Q: What does HSE06 give for SrUO4 (Pbcm)?
A: The computed bandgap energy is 4.04 eV.

Task: estimate the HSE06 result for Li<sub>2</sub>SrPbO<sub>4</sub> (I-42m).
Answer: computed bandgap energy 3.09 eV

Task: estimate the HSE06 result for CaGa4O7 (C2/c).
Answer: computed bandgap energy 4.45 eV

Task: estimate the HSE06 result for TaW<sub>4</sub>N<sub>6</sub> (P6<sub>3</sub>/mcm).
Answer: computed bandgap energy 0.00 eV

Q: What does HSE06 give for CaIn<sub>2</sub>Se<sub>4</sub> (Cccm)?
A: The computed bandgap energy is 2.47 eV.

Task: estimate the HSE06 with spin-orbit coupling result for Bi3SeS3 (P21/m).
Answer: computed bandgap energy 0.00 eV

Task: estimate the HSE06 result for Tb<sub>2</sub>SnS<sub>5</sub> (Pbam) (remark: 4f levels left out).
Answer: computed bandgap energy 0.93 eV

Q: What does HSE06 give for RbGd2AgS4 (Cmcm)?
A: The computed bandgap energy is 2.24 eV.

Q: What does HSE06 give for NaCa8Mn15Sb16 (Cm)?
A: The computed bandgap energy is 0.00 eV.

Q: What does G0W0 with spin-orbit coupling give for Bi2MgTiO6 (R3)?
A: The computed bandgap energy is 4.00 eV.

Q: What does HSE06 give for lithium metathiogermanate (Cmc2<sub>1</sub>)?
A: The computed bandgap energy is 3.41 eV.

Q: What does r2SCAN give for Cu<sub>2</sub>MgGeSe<sub>4</sub> (I-42m)?
A: The computed bandgap energy is 0.46 eV.

Task: estimate the r2SCAN+rVV10 result for HgCd<sub>2</sub>SeS<sub>2</sub> (Cmc2<sub>1</sub>).
Answer: computed bandgap energy 0.80 eV

Q: What does r2SCAN give for Na<sub>2</sub>SiOS<sub>2</sub> (Cmc2<sub>1</sub>)?
A: The computed bandgap energy is 3.91 eV.

Task: estimate the HSEsol result for Sr<sub>24</sub>Hf<sub>3</sub>ReO<sub>32</sub> (Pm-3m).
Answer: computed bandgap energy 2.54 eV

Q: What does DD-r2SCANH with spin-orbit coupling give for PbMgGa<sub>2</sub>N<sub>4</sub> (I-42m)?
A: The computed bandgap energy is 1.73 eV.